DFT results

With HSE06 with spin-orbit coupling where it matters, at 300 K, we obtain for TlGaSe2-type thallium indium disulfide (carriers: holes) a HSE06 hole DOS mass of 0.50 m₀.
Calculations on ordered Mg0.4Cd0.2Zn0.4S (space group Pm, #6) (carriers: holes) with HSE06 with spin-orbit coupling where it matters, at 300 K yield a HSE06 hole DOS mass of 1.10 m₀.
Calculations on BeZnMg2Te4 (space group Pm, #6) with HSE06 with spin-orbit coupling where it matters, at 300 K yield a HSE06 hole DOS mass of 0.95 m₀.
Calculations on MgCu2SiSe3S (space group Pmn21, #31) (carriers: holes) with HSE06 with spin-orbit coupling where it matters, at 300 K yield a HSE06 hole DOS mass of 0.93 m₀.
Calculations on cadmium silicon arsenide (space group Pca21, #29) with HSE06 with spin-orbit coupling where it matters, at 300 K yield a HSE06 hole DOS mass of 0.51 m₀.
Calculations on Al3Cu3Si5P8Se4 (space group I-4, #82) (carriers: holes) with HSE06 with spin-orbit coupling where it matters, at 300 K yield a HSE06 hole DOS mass of 1.19 m₀.
Calculations on Al3Si2As3 (space group Pmn21, #31) (carriers: holes) with HSE06 with spin-orbit coupling where it matters, at 300 K yield a HSE06 hole DOS mass of 0.81 m₀.
With HSE06 with spin-orbit coupling where it matters, at 300 K, we obtain for ordered Cd0.5Zn0.5SiAs2 (space group I-4, #82) a HSE06 hole DOS mass of 0.43 m₀.
With HSE06 with spin-orbit coupling where it matters, at 300 K, we obtain for cubic aluminum arsenide a HSE06 hole DOS mass of 0.92 m₀.
Calculations on BeB12N2 (space group R-3m, #166) with HSE06 with spin-orbit coupling where it matters, at 300 K yield a HSE06 hole DOS mass of 1.24 m₀.
Calculations on AgSmS2 (space group Pnma, #62) with HSE06 with spin-orbit coupling where it matters, at 300 K (remark: without spin-orbit coupling) yield a HSE06 hole DOS mass of 0.89 m₀.
With HSE06 with spin-orbit coupling where it matters, at 300 K, we obtain for ordered Cd0.5Zn0.5BeTe2 (space group I-4, #82) a HSE06 hole DOS mass of 0.59 m₀.